- clean α-quartz SiO2(0001), its surface capped by siloxane (Si-O-Si) bridges, band of the rock of CH3 bonded to N (mixed with the antisymmetric deformation of CH3 bonded to N; the highest in wavenumber of 4 such; one mode per cell) at the reacting site after the step SiMe3(NMe2) → SiMe3* + NMe2*, 1.4 nm² cell: r2SCAN+rVV10 (remark: the product may have lower forms) share of the named motion in the band 51 %